Computed values

Compound & System & Functional & Remark & Result \\
\hline
cyclo[CCHCHCHCHCH] adsorbed on Ru/Si-terminated CsCl-type RuSi(110) precovered with 12.3 Si per nm² & 0.97 nm² cell & RPBE//rev-vdW-DF2 & the same calculation in rev-vdW-DF2 missed its lab check on clean surfaces; the surface itself rearranges & formation energy w.r.t. CH4(g) + H2(g) 7.71 eV; adsorption energy relative to that on the clean surface (positive = destabilized) -0.44 eV \\
dissociation of adsorbed Mo(CO)4 into adsorbed Mo(CO)3 and CO on the (110) surface of tetragonal MoSi2, Mo/Si-terminated & - & harmonic transition-state theory on RPBE//rev-vdW-DF2 & a ligand is bound by another atom than usual & log10(kf/s⁻¹) at 200 °C 13.0; log10(kf/s⁻¹) at 300 °C 13.1; log10(kf/s⁻¹) at 400 °C 13.1 \\